CaNb2In4 [I4/mmm, No. 139] by r2SCAN+rVV10 → volume 22.0 Å³ per atom
PdFe [Pm-3m, No. 221] by GGA-PBEsol (remark: not the ground state) → calculated energy band gap 0.00 eV
C4H5NO4Se [P-1, No. 2] by DD-PBE0 → calculated smallest valence-to-conduction band gap at the same k-point 5.645 eV
willemite-II Si3N4, under biaxial strain of +1.5% in the (001) plane, other dimensions fixed by GFN1-xTB (tight binding) → calculated energy band gap 4.44 eV [measured: unstrained Si3N4 (amorphous): band gap = 5.0 eV (298 K)]
Y2CrMoCSi2 [Cm] by GGA-PBEsol → enthalpy of formation -0.64 eV atom⁻¹
CuPN2 [I-42d, No. 122] by mTASK → hole effective mass (harmonic mean over directions) 2.333 m₀, median photon energy hν for optical transitions 9.523 eV
Au2CuAsO4 [P1] by WC (remark: doubtful: the gap is so narrow that the bands may be crossed or inverted) → calculated smallest valence-to-conduction band gap at the same k-point 0.490 eV
Zr2TiVS8 [P-3m1] by r2SCAN+D3(BJ) → volume 20.5 Å³ per atom